Calculated properties

## C4H8N2S3 (P2_1, monoclinic), pressurized to 3 GPa
rVV10 results
average volume per atom: 9.8 Å³/atom

## CoRhScSi2 (F222, orthorhombic)
SevenNet-0 (machine-learned potential) results
average volume per atom: 14.7 Å³/atom

## Fe2In3 (P-3m1, trigonal)
DFT-r2SCAN results
average volume per atom: 19.2 Å³/atom

## Co4NiPt5 (P4/mmm, tetragonal), pressurized to 1.5 GPa
BEEF-vdW results
average volume per atom: 13.6 Å³/atom

## Pt3S4Se6Ti2 (P3m1, trigonal), pressurized to 2 GPa
r2SCAN+D3(BJ) results
average volume per atom: 19.7 Å³/atom

## ordered NbReS3.5Te0.5 (Pm, monoclinic)
r2SCAN+D3(BJ) results
average volume per atom: 19.2 Å³/atom

## Bi2ScS4Cl (C2/m)
DFT-r2SCAN results
average volume per atom: 23.8 Å³/atom

## CoO6WY2 (R-3, rhombohedral), moments aligned ferromagnetically
DFT-r2SCAN results
average volume per atom: 11.6 Å³/atom